When a surface Ru atom (bonded to 6 Al and 4 Ru, and to Cl of the adsorbate; 0.1 Å above the adsorbate-free surface's top heavy atom) beside intact adsorbed SiMe3Cl on RuAl(110) (clean surface) (θ = 1.00 nm⁻²) is calculated with r2SCAN ΔSCF on r2SCAN+rVV10 geometries (remark: its lab check passed, but had no case like this; at best metastable, as a reacted form is lower), the Ru 3d5/2 binding energy shift relative to the substrate peak is 0.05 eV, the Ru 3d5/2 core-level shift excluding final-state screening, relative to the same line of the substrate is 0.17 eV and the ΔBE_final(Ru 3d5/2) vs. substrate peak is -0.12 eV.

We ran PBEsol ΔSCF on r2SCAN+rVV10 geometries on a Ru atom (in a molecule with no bond to the surface; bonded to 10 C) of intact adsorbed (2,4-dimethylpentadienyl)(ethylcyclopentadienyl)ruthenium on a-SiO2 functionalized with OH at 4.1 groups/nm² (θ = 0.69 nm⁻²) (remark: not checked against measurements; one small patch, and a learned potential made the glass; the surface is metastable, as it has a lower form; less sure for a transition metal in a compound) and found that its core-level Ru 3d5/2 binding-energy shift (relative to Ru bonded to 10 C in gaseous Ru(EtCp)(dmpd)) is 0.21 eV.

We ran r2SCAN ΔSCF on r2SCAN+rVV10 geometries on a Ru atom (in C8H10O2Ru; bonded to 6 C, and to Rh of the surface) of the adsorbed product of the step Ru(dmbd)(CO)3 → Ru(dmbd)(CO)2* + CO* (dmbd = 2,3-dimethylbutadiene) on pristine Rh(111) (θ = 1.01 nm⁻²) (remark: not checked against measurements; the product may have lower forms; less sure for a transition metal in a compound) and found that its core-level Ru 3d5/2 binding-energy shift (relative to Ru bonded to 7 C in gaseous Ru(dmbd)(CO)3, after adding the adsorbate-free surface's work function) is -2.15 eV, its initial-state part of the Ru 3d5/2 shift (relative to Ru bonded to 7 C in gaseous Ru(dmbd)(CO)3, after adding the adsorbate-free surface's work function) is 0.32 eV and its final-state (screening) part of the Ru 3d5/2 shift (relative to Ru bonded to 7 C in gaseous Ru(dmbd)(CO)3, after adding the adsorbate-free surface's work function) is -2.47 eV.

When a Ru atom (bonded to 10 C) of intact adsorbed RuCp2 on hydroxylated (-111) surface of monoclinic HfO2 with 2.3 terminal and 2.3 bridging OH groups per nm² (θ = 0.76 nm⁻²) is calculated with HSE06 ΔSCF on r2SCAN+rVV10 geometries (remark: not checked against measurements; less sure for a transition metal in a compound), the core-level Ru 3d5/2 binding-energy shift (relative to Ru bonded to 10 C in gaseous RuCp2) is -0.28 eV.

We ran r2SCAN ΔSCF on r2SCAN+rVV10 geometries on a Ru atom (in C9H9O3Ru; bonded to 7 C) of the adsorbed product of the step Ru(dmbd)(CO)3 → C9H9O3Ru* + H* (Ru(dmbd)(CO)3 dissociates at a C-H bond of one of the diene's methyls; dmbd = 2,3-dimethylbutadiene) on pristine Ru(0001) (θ = 0.99 nm⁻²) (remark: not checked against measurements; the product may have lower forms; a charge-transfer final state, so the main line may lie higher; less sure for a transition metal in a compound) and found that its core-level Ru 3d5/2 binding-energy shift (relative to Ru bonded to 7 C in gaseous Ru(dmbd)(CO)3, after adding the adsorbate-free surface's work function) is -1.08 eV and its final-state (screening) part of the Ru 3d5/2 shift (relative to Ru bonded to 7 C in gaseous Ru(dmbd)(CO)3, after adding the adsorbate-free surface's work function) is -2.24 eV.

We ran RPBE ΔSCF on r2SCAN+rVV10 geometries on a Ru atom (bonded to 8 C, and to Mo of the surface) of intact adsorbed RuCpEt(CO)2 on bare Mo(110) (coverage 0.89 per nm²) (remark: not checked against measurements; less sure for a transition metal in a compound) and found that its core-level Ru 3d5/2 binding-energy shift (relative to Ru bonded to 8 C in gaseous RuCpEt(CO)2, after adding the adsorbate-free surface's work function) is -2.08 eV.

We ran RPBE ΔSCF on r2SCAN+rVV10 geometries on a Ru atom (in C10H9Ru; bonded to 10 C, and to Pt of the surface) of the adsorbed product of the step RuCp2 → C10H9Ru* + H* (RuCp2 dissociates at a C-H bond of a ring) on bare Pt(111) (coverage 0.94 per nm²) (remark: not checked against measurements; the program warned about the relaxation's electronic state; the product may have lower forms; less sure for a transition metal in a compound) and found that its core-level Ru 3d5/2 binding-energy shift (relative to Ru bonded to 10 C in gaseous RuCp2, after adding the adsorbate-free surface's work function) is 0.26 eV.

We ran RPBE ΔSCF on r2SCAN+rVV10 geometries on a Ru atom (in C8H10O2Ru; bonded to 6 C, and to 3 Al of the surface) of the adsorbed product of the step Ru(dmbd)(CO)3 → Ru(dmbd)(CO)2* + CO* (dmbd = 2,3-dimethylbutadiene) on pristine Al(111) (θ = 0.91 nm⁻²) (remark: not checked against measurements; the product may have lower forms; less sure for a transition metal in a compound) and found that its core-level Ru 3d5/2 binding-energy shift (relative to Ru bonded to 7 C in gaseous Ru(dmbd)(CO)3, after adding the adsorbate-free surface's work function) is -2.23 eV.

When a Ru atom (bonded to 10 C) of gaseous (2,4-dimethylpentadienyl)(ethylcyclopentadienyl)ruthenium (Ru(EtCp)(dmpd)) (free molecule) is calculated with PBEsol ΔSCF on r2SCAN+rVV10 geometries (remark: its lab check passed, but lacked some of these elements; less sure for a transition metal in a compound), the core-level Ru 3d5/2 binding-energy shift (relative to Ru bonded to 10 C in gaseous RuCp2) is -0.18 eV.

We ran RPBE ΔSCF on r2SCAN+rVV10 geometries on a Ru atom (bonded to 7 C) of intact adsorbed tricarbonyl(1,3-cyclohexadiene)ruthenium on pristine Cu(111) (θ = 1.14 nm⁻²) (remark: not checked against measurements; at best metastable, as a reacted form is lower; less sure for a transition metal in a compound) and found that its core-level Ru 3d5/2 binding-energy shift (relative to Ru bonded to 7 C in gaseous Ru(chd)(CO)3, after adding the adsorbate-free surface's work function) is -1.61 eV.

We ran r2SCAN ΔSCF on r2SCAN+rVV10 geometries on a Ru atom (bonded to 4 O) of intact adsorbed RuO4 on Ir(111), with a quarter layer of O in fcc hollows (2×2) (coverage 0.98 per nm²) (remark: not checked against measurements; a bond of the surface opens; less sure for a transition metal in a compound) and found that its Ru 3d5/2 binding energy shift relative to Ru bonded to 4 O in gas-phase RuO4, with the work function of the adsorbate-free surface added is -7.49 eV, its ruthenium 3d5/2 chemical shift (initial-state part, relative to ruthenium bonded to 4 O in RuO4 vapour, after adding the work function of the surface without adsorbates) is -3.03 eV and its final-state (FS) term of the Ru 3d5/2 CLS (ref. Ru bound to 4 O in RuO4 gas, adsorbate-free surface WF added) is -4.46 eV.

We ran HSE06 ΔSCF on r2SCAN+rVV10 geometries on a Ru atom (in C5H5Ru; bonded to 5 C, and to 3 O of the surface) of the adsorbed product of the step O-H* + RuCp2 → O-Ru(C5H5)* + CpH on hydroxylated α-Al2O3(0001), with 15.3 bridging OH per nm² (coverage 0.73 per nm²) (remark: not checked against measurements; the product may have lower forms; less sure for a transition metal in a compound) and found that its core-level Ru 3d5/2 binding-energy shift (relative to Ru bonded to 10 C in gaseous RuCp2) is -1.19 eV.

We ran HSE06 ΔSCF on r2SCAN+rVV10 geometries on a Ru atom (bonded to 10 C, and to In of the surface) of intact adsorbed RuCp2 on bare, unpassivated amorphous InGaZnO4 (θ = 0.86 nm⁻²) (remark: not checked against measurements; one small patch, and a learned potential made the glass; a bond of the surface opens; less sure for a transition metal in a compound) and found that its core-level Ru 3d5/2 binding-energy shift (relative to Ru bonded to 10 C in gaseous RuCp2) is 1.69 eV.